Task: estimate the r2SCAN result for a substitutional Au impurity at the Ag site in NiAgCu₂In₂ in No. 156 (1 in 6).
Answer: D(E) averaged from about 0.4 eV below to about 0.4 eV above EF 0.332 states/eV per atom

Task: estimate the PET-MAD-S 1.6 (machine-learned potential) result for Fr₂Na₃I₅ in No. 12.
Answer: atomic volume 44.7 Å³/atom